Computed values

clean Pt(111) single-crystal surface, ordered monolayer of the sulfonic acid C8H18O3S (R-SO3H → RSO3* + ½ H2, R = octyl), molecules packed at 3.75 per nm², 1 to a cell by rev-vdW-DF2 → number of gauche bonds in the tails 0 per cell, mean number of bonds to the surface 2 per molecule, mean bond length from the molecule's O to the surface's Pt 2.15 Å
threefold-coordinated Ge defect (bonded to three Ge) to which H is added, near the interface of GeO₂ on (001)-oriented Ge, 0.8 angstroms inside the germanium from interface 1 by HSE06 (remark: one site in one model; shallow levels aren't counted; a lower structure may be missing) → stable charge across the gap of Ge 0.00 e
HI* → H* + I* on F-precovered Ru(0001) (11.8 F/nm²), surface cell area 1.02 nm² by harmonic transition-state theory on RPBE//rev-vdW-DF2 (remark: any barrier to entering the layer is left out) → log10 of the reaction probability per collision from the gas (300 °C, if the layer doesn't block it) -11.5
layered hexagonal (held flat) AlN with Ga on 16.7% of the cation sites and La on 16.7% of the cation sites, stress-free, one quasi-random Al32Ga8La8N48 cell by LDA (remark: not checked against measurements) → energy relative to the wurtzite phase 300.8 meV per formula unit
solid Cu2(C7H12N3)2 (C7H12N3 has SMILES C1CN=C2[N-]CCCN2C1), 2 formula units per primitive cell of the P21/c molecular crystal by r2SCAN+rVV10//rev-vdW-DF2 (remark: the same calculation in rev-vdW-DF2 missed its lab check on differences between like compounds; melting and decomposition are ignored) → log10 of the vapor pressure in Pa (300 °C) 0.4
SiO₂ (amorphous, surface OH: 4.1 nm⁻²), band of the O-H stretch of hydrogen-bonded OH bonded to Ru and Si (one mode per cell) at the reacting site before the step O-H* + O-Ru(C5H5)* → (O)2Ru* + CpH (earlier: RuCp2 binds at O-H and loses Cp as CpH), cell area 1.5 nm² by rev-vdW-DF2 (remark: such values missed their lab check in r2SCAN+rVV10; one small patch, and a learned potential made the glass) → harmonic wavenumber 3161 cm-1
F/Si(110) at a coverage of one F on every top-layer Si atom, etch step H(g) → H (on the site's own Si), with none of the surface's bonds parted (the first reaction of H• near the Si-Si chain bond of (*Si)(*SiF)2SiF), 1.25 nm² surface cell by r2SCAN+rVV10 (remark: not checked against measurements) → reaction energy (from the separated reactants to the product) -0.74 eV
an extra Ni atom in amorphous Hf2Si2O5N2, charge +2, mean over cells' lowest sites by r2SCAN (remark: this method missed its lab check; a learned potential made the glass) → distance from Ni to its nearest atom 2.00 Å